DFT results

We ran DFT-r2SCAN on interstitial H in a-InGaZnO4 cooled at a rate of 3 K ps⁻¹ (model 4 (168 atoms/cell)) (remark: a learned potential made the glass; not checked against measurements) and found that its mean O-site energy relative to the most stable form identified, over all O sites, +1 charge state is 0.82 eV and its σ(E) across all O sites at charge +1 is 0.39 eV.
When hydrogen interstitial (H_i) in a-In-Ga-Zn-O with In:Ga:Zn = 2:3:1 (model 8 (174 atoms/cell)) is calculated with DFT-r2SCAN (remark: a learned potential made the glass; not checked against measurements), the mean O-site energy relative to the most stable form identified, over all O sites, +1 charge state is 0.81 eV and the σ(E) across all O sites at charge +1 is 0.43 eV.